Computed values

hexagonal GaN, gallium-site chromium (Cr_Ga), charge 0, spin 3/2, about C1 symmetry, nucleus: Ga with 4 N at 1.94 to 1.96 Å, 3.21 Å from the atom with the most spin by r2SCAN on HSE06 geometries (remark: the isotropic part lacks core polarization; in a test radical the isotropic part was over 25% off the all-electron value) → ⁶⁹Ga isotropic hyperfine coupling 22.8 MHz, dipolar hyperfine coupling T(⁶⁹Ga) (A∥ = A_iso + 2T) 1.11 MHz